Calculated properties

At the optB88-vdW//rev-vdW-DF2 level, MoOCl4* dissociation to MoCl4* + O* on Si/Mo(110) with 10.7 Si atoms/nm² (1.12 nm² surface supercell) (remark: the same calculation in rev-vdW-DF2 missed its lab check on clean surfaces' barriers; the surface itself rearranges; an adsorbed state may be short-lived; it may split as it lands; a ligand has nearly left the adsorbed molecule) shows an activation barrier from the adsorbed reactant of 0.50 eV.